First-principles data

r2SCAN+rVV10//rev-vdW-DF2 predicts that the reaction AlH(N(CH3)3)* → AlH* + N(CH3)3* on Al/Cu-terminated θ-CuAl2(101) (remark: this method puts whole depositions too far uphill) has a reaction energy with each species adsorbed separately of 0.16 eV.